Relaxed structures from a DFT study of O3 adsorbed on Ir(211) precovered with 1.6 acac per nm²

They can include metastable forms and reference structures, such as a clean host or a free molecule. Learned potentials proposed many of the starting structures, and made any amorphous part.

A slab (C15H21Ir120O9), relaxed in rev-vdW-DF2 with the first 60 atoms held:
165
Lattice="13.643 0 0 -2.7286 13.3674 0 0 0 30" pbc="T T F"
Ir 6.822 0 6
Ir -0.273 1.337 6
Ir 6.276 2.674 6
Ir -0.819 4.01 6
Ir 5.73 5.347 6
Ir -1.364 6.684 6
Ir 5.184 8.02 6
Ir -1.91 9.357 6
Ir 4.639 10.694 6
Ir -2.456 12.031 6
Ir 2.183 0.446 6.788
Ir 8.732 1.782 6.788
Ir 1.637 3.119 6.788
Ir 8.186 4.456 6.788
Ir 1.091 5.792 6.788
Ir 7.64 7.129 6.788
Ir 0.546 8.466 6.788
Ir 7.094 9.803 6.788
Ir 0 11.139 6.788
Ir 6.549 12.476 6.788
Ir 11.187 0.891 7.575
Ir 4.093 2.228 7.575
Ir 10.642 3.565 7.575
Ir 3.547 4.901 7.575
Ir 10.096 6.238 7.575
Ir 3.002 7.575 7.575
Ir 9.55 8.912 7.575
Ir 2.456 10.248 7.575
Ir 9.004 11.585 7.575
Ir 1.91 12.922 7.575
Ir 0 0 8.363
Ir 6.549 1.337 8.363
Ir -0.546 2.674 8.363
Ir 6.003 4.01 8.363
Ir -1.091 5.347 8.363
Ir 5.457 6.684 8.363
Ir -1.637 8.02 8.363
Ir 4.912 9.357 8.363
Ir -2.183 10.694 8.363
Ir 4.366 12.031 8.363
Ir 9.004 0.446 9.151
Ir 1.91 1.782 9.151
Ir 8.459 3.119 9.151
Ir 1.364 4.456 9.151
Ir 7.913 5.792 9.151
Ir 0.819 7.129 9.151
Ir 7.367 8.466 9.151
Ir 0.273 9.803 9.151
Ir 6.822 11.139 9.151
Ir -0.273 12.476 9.151
Ir 4.366 0.891 9.938
Ir 10.914 2.228 9.938
Ir 3.82 3.565 9.938
Ir 10.369 4.901 9.938
Ir 3.274 6.238 9.938
Ir 9.823 7.575 9.938
Ir 2.729 8.912 9.938
Ir 9.277 10.248 9.938
Ir 2.183 11.585 9.938
Ir 8.732 12.922 9.938
Ir 6.795 0 10.714
Ir 13.342 1.331 10.713
Ir 6.246 2.671 10.722
Ir 12.802 4.011 10.71
Ir 5.706 5.344 10.714
Ir 12.244 6.676 10.719
Ir 5.158 8.011 10.721
Ir 11.701 9.357 10.722
Ir 4.617 10.689 10.71
Ir 11.156 12.022 10.721
Ir 8.705 1.775 11.447
Ir 6.528 12.466 11.448
Ir 2.148 0.438 11.459
Ir 1.614 3.112 11.455
Ir 8.162 4.453 11.452
Ir 1.053 5.79 11.467
Ir 7.61 7.135 11.484
Ir 0.505 8.46 11.459
Ir 7.07 9.792 11.485
Ir -0.026 11.137 11.454
Ir 11.187 0.881 12.296
Ir 4.111 2.192 12.303
Ir 10.651 3.561 12.265
Ir 3.555 4.898 12.261
Ir 10.11 6.228 12.323
Ir 3.007 7.609 12.298
Ir 9.544 8.91 12.294
Ir 2.456 10.252 12.262
Ir 9.01 11.593 12.344
Ir 1.915 12.922 12.299
Ir 13.64 0.004 13.113
Ir 6.564 1.338 13.144
Ir -0.523 2.683 13.097
Ir 6.004 4.019 13.147
Ir 12.546 5.349 13.131
Ir 5.456 6.67 13.121
Ir -1.635 8.015 13.121
Ir 4.911 9.363 13.106
Ir -2.163 10.697 13.139
Ir 4.363 12.036 13.111
Ir 8.412 3.112 13.749
Ir 8.962 0.427 13.762
Ir 1.895 1.789 13.78
Ir 1.343 4.452 13.781
Ir 7.919 5.775 13.775
Ir 0.832 7.142 13.793
Ir 7.332 8.457 13.838
Ir 0.239 9.785 13.767
Ir 6.767 11.174 13.77
Ir -0.329 12.489 13.771
Ir 10.867 2.238 14.518
Ir 3.718 3.573 14.503
Ir 3.189 6.188 14.507
Ir 2.103 11.567 14.537
Ir 4.296 0.883 14.562
Ir 10.288 4.854 14.593
Ir 9.786 7.558 14.553
Ir 2.657 8.901 14.588
Ir 9.191 10.234 14.591
Ir 8.686 12.938 14.575
O 6.79 8.427 15.908
H 5.109 11.428 16.293
H 0.531 1.441 16.39
O 3.151 9.637 16.388
C 3.012 10.993 16.403
C 11.667 2.301 16.493
O 10.272 4.235 16.507
O 9.915 8 16.487
C 9.821 9.349 16.546
H -2.507 13.053 16.515
O 4.277 0.567 16.634
C 12.081 0.902 16.585
C 10.328 2.867 16.553
H 12.49 3.022 16.553
H -1.724 9.786 16.586
C 8.499 9.989 16.59
C 1.642 11.524 16.598
O 8.533 13.249 16.657
H 8.215 2.553 16.774
C 7.294 9.16 16.79
H 4.106 12.824 16.767
C -0.1 0.675 16.866
H 0.929 10.756 16.924
C 4.229 11.737 16.879
H 9.226 1.116 17.162
C 9.157 2.21 17.227
C 11.017 10.011 17.176
H 8.483 10.926 17.16
H 10.882 11.096 17.244
C 1.426 12.831 17.237
H 4.398 11.499 17.944
H 0.048 0.74 17.96
H 5.669 8.678 18.1
C 6.654 9.158 18.138
H 11.155 9.596 18.19
H 9.154 2.507 18.29
H 6.568 10.178 18.542
C 1.043 12.863 18.68
H 7.309 8.6 18.831
H 0.144 12.245 18.837
H 3.583 0.522 19.012
H 1.841 12.409 19.293
O 3.526 11.282 20.57
O 5.727 11.519 20.743
O 4.565 11.518 21.327

A slab (C15H21Ir120O9), relaxed in rev-vdW-DF2 with the first 60 atoms held:
165
Lattice="13.643 0 0 -2.7286 13.3674 0 0 0 27.5" pbc="T T F"
Ir 6.822 0 6
Ir -0.273 1.337 6
Ir 6.276 2.674 6
Ir -0.819 4.01 6
Ir 5.73 5.347 6
Ir -1.364 6.684 6
Ir 5.184 8.02 6
Ir -1.91 9.357 6
Ir 4.639 10.694 6
Ir -2.456 12.031 6
Ir 2.183 0.446 6.788
Ir 8.732 1.782 6.788
Ir 1.637 3.119 6.788
Ir 8.186 4.456 6.788
Ir 1.091 5.792 6.788
Ir 7.64 7.129 6.788
Ir 0.546 8.466 6.788
Ir 7.094 9.803 6.788
Ir 0 11.139 6.788
Ir 6.549 12.476 6.788
Ir 11.187 0.891 7.575
Ir 4.093 2.228 7.575
Ir 10.642 3.565 7.575
Ir 3.547 4.901 7.575
Ir 10.096 6.238 7.575
Ir 3.002 7.575 7.575
Ir 9.55 8.912 7.575
Ir 2.456 10.248 7.575
Ir 9.004 11.585 7.575
Ir 1.91 12.922 7.575
Ir 0 0 8.363
Ir 6.549 1.337 8.363
Ir -0.546 2.674 8.363
Ir 6.003 4.01 8.363
Ir -1.091 5.347 8.363
Ir 5.457 6.684 8.363
Ir -1.637 8.02 8.363
Ir 4.912 9.357 8.363
Ir -2.183 10.694 8.363
Ir 4.366 12.031 8.363
Ir 9.004 0.446 9.151
Ir 1.91 1.782 9.151
Ir 8.459 3.119 9.151
Ir 1.364 4.456 9.151
Ir 7.913 5.792 9.151
Ir 0.819 7.129 9.151
Ir 7.367 8.466 9.151
Ir 0.273 9.803 9.151
Ir 6.822 11.139 9.151
Ir -0.273 12.476 9.151
Ir 4.366 0.891 9.938
Ir 10.914 2.228 9.938
Ir 3.82 3.565 9.938
Ir 10.369 4.901 9.938
Ir 3.274 6.238 9.938
Ir 9.823 7.575 9.938
Ir 2.729 8.912 9.938
Ir 9.277 10.248 9.938
Ir 2.183 11.585 9.938
Ir 8.732 12.922 9.938
Ir 6.794 0.002 10.716
Ir 13.342 1.332 10.712
Ir 6.245 2.673 10.723
Ir 12.802 4.009 10.714
Ir 5.705 5.345 10.715
Ir 12.244 6.676 10.717
Ir 5.157 8.012 10.722
Ir 11.702 9.356 10.721
Ir 4.616 10.689 10.71
Ir 11.156 12.023 10.72
Ir 6.525 12.47 11.445
Ir 2.148 0.438 11.46
Ir 8.7 1.778 11.451
Ir 1.613 3.113 11.457
Ir 8.161 4.455 11.452
Ir 1.053 5.79 11.467
Ir 7.609 7.135 11.487
Ir 0.505 8.46 11.459
Ir 7.067 9.792 11.487
Ir -0.024 11.138 11.454
Ir 11.184 0.883 12.279
Ir 4.107 2.193 12.303
Ir 10.647 3.563 12.265
Ir 3.556 4.898 12.261
Ir 10.111 6.231 12.323
Ir 3.007 7.608 12.298
Ir 9.546 8.909 12.288
Ir 2.458 10.253 12.262
Ir 9.011 11.594 12.329
Ir 1.914 12.924 12.298
Ir 13.641 0.001 13.113
Ir 6.563 1.341 13.147
Ir -0.53 2.676 13.099
Ir 6 4.022 13.146
Ir 12.55 5.35 13.13
Ir 5.456 6.674 13.121
Ir -1.633 8.013 13.119
Ir 4.913 9.365 13.108
Ir -2.163 10.694 13.132
Ir 4.363 12.039 13.108
Ir 8.967 0.436 13.765
Ir 1.892 1.787 13.785
Ir 8.406 3.12 13.756
Ir 1.341 4.449 13.78
Ir 7.93 5.774 13.781
Ir 0.832 7.142 13.794
Ir 7.335 8.461 13.836
Ir 0.238 9.783 13.764
Ir 6.773 11.186 13.768
Ir -0.332 12.49 13.772
Ir 10.88 2.222 14.53
Ir 3.715 3.573 14.504
Ir 3.187 6.187 14.507
Ir 2.098 11.565 14.533
Ir 4.296 0.886 14.561
Ir 10.296 4.853 14.586
Ir 9.788 7.562 14.56
Ir 2.657 8.899 14.588
Ir 9.19 10.243 14.575
Ir 8.649 12.939 14.557
O 6.831 8.406 15.911
H 5.088 11.468 16.27
C 11.905 2.385 16.363
H 12.662 3.181 16.385
O 3.149 9.645 16.389
C 2.999 11.001 16.392
O 10.399 4.256 16.501
O 10.024 8.092 16.465
C 9.866 9.439 16.515
O 9.301 13.344 16.498
O 4.247 0.556 16.633
C 10.53 2.898 16.554
H -1.694 9.927 16.56
C 8.513 10.011 16.577
C 1.617 11.512 16.589
C 7.349 9.127 16.795
H 4.074 12.842 16.778
C 12.404 1.117 16.902
H 0.919 10.729 16.912
C 4.209 11.755 16.867
H 8.484 2.451 16.983
C 11.033 10.177 17.117
H 10.869 11.262 17.086
H 8.449 10.944 17.154
C 1.36 12.812 17.215
H 9.616 1.104 17.349
H 0.799 1.402 17.35
C 9.483 2.195 17.367
C -0.133 1.169 17.902
H 4.414 11.503 17.922
H 5.829 8.493 18.16
C 6.765 9.064 18.165
H 11.162 9.851 18.165
H -0.027 0.202 18.408
H 9.552 2.541 18.413
H 6.61 10.085 18.55
H -0.295 1.968 18.638
O 6.982 12.329 18.591
H -0.156 12.375 18.645
C 0.848 12.835 18.622
H 7.497 8.581 18.835
H 3.511 0.496 18.995
H 1.488 12.228 19.279
O 11.162 0.303 19.629
O 7.409 12.864 19.724

A slab (C15H21Ir120O9), relaxed in rev-vdW-DF2 with the first 60 atoms held:
165
Lattice="13.643 0 0 -2.7286 13.3674 0 0 0 27.5" pbc="T T F"
Ir 6.822 0 6
Ir -0.273 1.337 6
Ir 6.276 2.674 6
Ir -0.819 4.01 6
Ir 5.73 5.347 6
Ir -1.364 6.684 6
Ir 5.184 8.02 6
Ir -1.91 9.357 6
Ir 4.639 10.694 6
Ir -2.456 12.031 6
Ir 2.183 0.446 6.788
Ir 8.732 1.782 6.788
Ir 1.637 3.119 6.788
Ir 8.186 4.456 6.788
Ir 1.091 5.792 6.788
Ir 7.64 7.129 6.788
Ir 0.546 8.466 6.788
Ir 7.094 9.803 6.788
Ir 0 11.14 6.788
Ir 6.549 12.476 6.788
Ir 11.187 0.891 7.575
Ir 4.093 2.228 7.575
Ir 10.642 3.565 7.575
Ir 3.547 4.901 7.575
Ir 10.096 6.238 7.575
Ir 3.002 7.575 7.575
Ir 9.55 8.912 7.575
Ir 2.456 10.248 7.575
Ir 9.004 11.585 7.575
Ir 1.91 12.922 7.575
Ir 0 0 8.363
Ir 6.549 1.337 8.363
Ir -0.546 2.674 8.363
Ir 6.003 4.01 8.363
Ir -1.091 5.347 8.363
Ir 5.457 6.684 8.363
Ir -1.637 8.02 8.363
Ir 4.912 9.357 8.363
Ir -2.183 10.694 8.363
Ir 4.366 12.031 8.363
Ir 9.004 0.446 9.151
Ir 1.91 1.782 9.151
Ir 8.459 3.119 9.151
Ir 1.364 4.456 9.151
Ir 7.913 5.792 9.151
Ir 0.819 7.129 9.151
Ir 7.367 8.466 9.151
Ir 0.273 9.803 9.151
Ir 6.822 11.14 9.151
Ir -0.273 12.476 9.151
Ir 4.366 0.891 9.938
Ir 10.914 2.228 9.938
Ir 3.82 3.565 9.938
Ir 10.369 4.901 9.938
Ir 3.274 6.238 9.938
Ir 9.823 7.575 9.938
Ir 2.729 8.912 9.938
Ir 9.277 10.248 9.938
Ir 2.183 11.585 9.938
Ir 8.732 12.922 9.938
Ir 6.795 0.001 10.714
Ir 13.341 1.332 10.713
Ir 6.246 2.672 10.722
Ir 12.802 4.011 10.711
Ir 5.706 5.344 10.713
Ir 12.244 6.675 10.719
Ir 5.157 8.011 10.722
Ir 11.702 9.357 10.721
Ir 4.617 10.689 10.709
Ir 11.157 12.021 10.72
Ir 8.704 1.776 11.447
Ir 6.527 12.467 11.446
Ir 2.147 0.438 11.459
Ir 1.615 3.113 11.456
Ir 8.162 4.454 11.452
Ir 1.054 5.79 11.467
Ir 7.61 7.134 11.483
Ir 0.504 8.46 11.459
Ir 7.069 9.791 11.485
Ir -0.025 11.137 11.453
Ir 11.186 0.885 12.292
Ir 4.11 2.193 12.303
Ir 10.652 3.56 12.267
Ir 3.555 4.899 12.26
Ir 10.109 6.227 12.323
Ir 3.006 7.609 12.298
Ir 9.545 8.908 12.291
Ir 2.457 10.253 12.261
Ir 9.011 11.589 12.334
Ir 1.915 12.923 12.297
Ir 13.638 0.002 13.112
Ir 6.564 1.339 13.146
Ir -0.523 2.682 13.098
Ir 6.004 4.019 13.147
Ir 12.546 5.348 13.131
Ir 5.456 6.67 13.12
Ir -1.635 8.012 13.12
Ir 4.913 9.365 13.108
Ir -2.163 10.696 13.137
Ir 4.362 12.037 13.11
Ir 8.413 3.112 13.749
Ir 8.962 0.429 13.761
Ir 1.894 1.788 13.781
Ir 1.342 4.452 13.78
Ir 7.919 5.777 13.776
Ir 0.832 7.142 13.794
Ir 7.333 8.456 13.836
Ir 0.237 9.782 13.765
Ir 6.77 11.178 13.768
Ir -0.33 12.49 13.77
Ir 10.876 2.237 14.525
Ir 3.717 3.574 14.503
Ir 3.189 6.188 14.507
Ir 2.097 11.565 14.533
Ir 4.297 0.885 14.559
Ir 10.289 4.854 14.593
Ir 9.788 7.559 14.555
Ir 2.658 8.9 14.588
Ir 9.191 10.235 14.583
Ir 8.67 12.933 14.558
O 6.804 8.412 15.905
H 5.086 11.488 16.282
O 3.154 9.653 16.388
C 2.997 11.009 16.393
H 0.566 1.599 16.547
C 11.675 2.34 16.512
O 10.232 4.234 16.503
O 9.964 8.04 16.478
C 9.837 9.388 16.535
H -2.415 13.194 16.531
O 4.237 0.556 16.628
C 12.135 0.968 16.639
C 10.318 2.868 16.558
H 12.471 3.09 16.578
H -1.72 9.876 16.581
C 8.5 9.995 16.581
C 1.612 11.513 16.589
O 8.641 13.28 16.625
H 8.217 2.503 16.779
C 7.315 9.14 16.788
H 4.06 12.856 16.79
C -0.049 0.777 16.943
H 0.917 10.726 16.912
C 4.202 11.769 16.876
H 9.266 1.093 17.19
C 9.168 2.184 17.235
C 11.013 10.085 17.165
H 8.461 10.931 17.15
H 10.847 11.168 17.219
C 1.344 12.813 17.21
H 4.399 11.514 17.932
H 0.049 0.761 18.044
H 5.731 8.61 18.125
C 6.704 9.114 18.148
H 11.155 9.686 18.185
H 9.166 2.482 18.297
H 6.619 10.139 18.544
H -0.193 12.381 18.618
C 0.811 12.839 18.609
H 7.388 8.57 18.823
H 3.469 0.501 18.978
O 6.904 12.441 19.043
H 1.441 12.233 19.278
O 8.151 12.59 19.426
O 11.319 0.446 19.519

A slab (C15H21Ir120O9, net moment 0.5 μB), relaxed in rev-vdW-DF2 with the first 60 atoms held:
165
Lattice="13.643 0 0 -2.7286 13.3674 0 0 0 27.5" pbc="T T F"
Ir 6.822 0 6
Ir -0.273 1.337 6
Ir 6.276 2.674 6
Ir -0.819 4.01 6
Ir 5.73 5.347 6
Ir -1.364 6.684 6
Ir 5.184 8.02 6
Ir -1.91 9.357 6
Ir 4.639 10.694 6
Ir -2.456 12.031 6
Ir 2.183 0.446 6.788
Ir 8.732 1.782 6.788
Ir 1.637 3.119 6.788
Ir 8.186 4.456 6.788
Ir 1.091 5.792 6.788
Ir 7.64 7.129 6.788
Ir 0.546 8.466 6.788
Ir 7.094 9.803 6.788
Ir 0 11.139 6.788
Ir 6.549 12.476 6.788
Ir 11.187 0.891 7.575
Ir 4.093 2.228 7.575
Ir 10.642 3.565 7.575
Ir 3.547 4.901 7.575
Ir 10.096 6.238 7.575
Ir 3.002 7.575 7.575
Ir 9.55 8.912 7.575
Ir 2.456 10.248 7.575
Ir 9.004 11.585 7.575
Ir 1.91 12.922 7.575
Ir 0 0 8.363
Ir 6.549 1.337 8.363
Ir -0.546 2.674 8.363
Ir 6.003 4.01 8.363
Ir -1.091 5.347 8.363
Ir 5.457 6.684 8.363
Ir -1.637 8.02 8.363
Ir 4.912 9.357 8.363
Ir -2.183 10.694 8.363
Ir 4.366 12.031 8.363
Ir 9.004 0.446 9.151
Ir 1.91 1.782 9.151
Ir 8.459 3.119 9.151
Ir 1.364 4.456 9.151
Ir 7.913 5.792 9.151
Ir 0.819 7.129 9.151
Ir 7.367 8.466 9.151
Ir 0.273 9.803 9.151
Ir 6.822 11.139 9.151
Ir -0.273 12.476 9.151
Ir 4.366 0.891 9.938
Ir 10.914 2.228 9.938
Ir 3.82 3.565 9.938
Ir 10.369 4.901 9.938
Ir 3.274 6.238 9.938
Ir 9.823 7.575 9.938
Ir 2.729 8.912 9.938
Ir 9.277 10.248 9.938
Ir 2.183 11.585 9.938
Ir 8.732 12.922 9.938
Ir 6.794 0.002 10.716
Ir 13.342 1.332 10.712
Ir 6.245 2.673 10.723
Ir 12.802 4.009 10.714
Ir 5.705 5.345 10.715
Ir 12.244 6.676 10.717
Ir 5.157 8.012 10.722
Ir 11.702 9.356 10.721
Ir 4.616 10.689 10.71
Ir 11.156 12.023 10.72
Ir 6.525 12.47 11.445
Ir 2.148 0.438 11.46
Ir 8.7 1.777 11.451
Ir 1.613 3.113 11.457
Ir 8.161 4.455 11.452
Ir 1.052 5.79 11.467
Ir 7.609 7.134 11.487
Ir 0.505 8.46 11.459
Ir 7.067 9.792 11.487
Ir -0.024 11.138 11.454
Ir 11.184 0.883 12.279
Ir 4.107 2.193 12.303
Ir 10.647 3.562 12.265
Ir 3.556 4.898 12.261
Ir 10.111 6.231 12.323
Ir 3.006 7.608 12.298
Ir 9.546 8.909 12.288
Ir 2.458 10.253 12.262
Ir 9.011 11.594 12.328
Ir 1.914 12.923 12.298
Ir 13.641 0.001 13.112
Ir 6.563 1.341 13.147
Ir -0.531 2.675 13.098
Ir 6.001 4.022 13.146
Ir 12.549 5.349 13.13
Ir 5.456 6.674 13.121
Ir -1.633 8.013 13.119
Ir 4.913 9.365 13.108
Ir -2.163 10.694 13.132
Ir 4.363 12.039 13.108
Ir 8.967 0.436 13.765
Ir 1.892 1.787 13.784
Ir 8.406 3.12 13.756
Ir 1.341 4.449 13.78
Ir 7.931 5.774 13.781
Ir 0.832 7.141 13.794
Ir 7.334 8.461 13.836
Ir 0.238 9.784 13.765
Ir 6.774 11.186 13.768
Ir -0.332 12.49 13.771
Ir 10.88 2.221 14.531
Ir 3.715 3.573 14.504
Ir 3.187 6.187 14.507
Ir 2.099 11.566 14.533
Ir 4.296 0.886 14.561
Ir 10.296 4.852 14.587
Ir 9.788 7.562 14.56
Ir 2.657 8.899 14.588
Ir 9.19 10.242 14.575
Ir 8.649 12.939 14.557
O 6.83 8.407 15.91
H 5.09 11.465 16.266
C 11.908 2.383 16.362
H 12.666 3.177 16.38
O 3.147 9.644 16.389
C 2.999 11.001 16.393
O 10.407 4.257 16.5
O 10.024 8.092 16.465
C 9.866 9.438 16.518
O 9.312 13.343 16.492
O 4.247 0.557 16.632
C 10.535 2.899 16.556
H -1.693 9.924 16.566
C 8.514 10.01 16.577
C 1.619 11.514 16.59
C 7.35 9.126 16.795
H 4.079 12.841 16.776
C 12.408 1.115 16.902
H 0.919 10.732 16.912
C 4.212 11.753 16.865
H 8.488 2.457 16.986
C 11.033 10.175 17.121
H 10.869 11.261 17.091
H 8.447 10.944 17.154
C 1.365 12.815 17.216
H 9.618 1.107 17.353
H 0.797 1.421 17.362
C 9.487 2.198 17.37
C -0.134 1.169 17.907
H 4.42 11.501 17.919
H 5.837 8.485 18.165
C 6.766 9.067 18.165
H 11.159 9.848 18.169
H -0.019 0.199 18.404
H 9.558 2.543 18.416
H 6.601 10.092 18.538
O 6.989 12.32 18.545
C 0.868 12.839 18.628
H -0.311 1.958 18.651
H -0.097 12.307 18.684
H 7.504 8.601 18.841
H 3.467 0.502 18.979
H 1.563 12.298 19.289
O 11.165 0.298 19.593
O 7.43 12.832 19.69
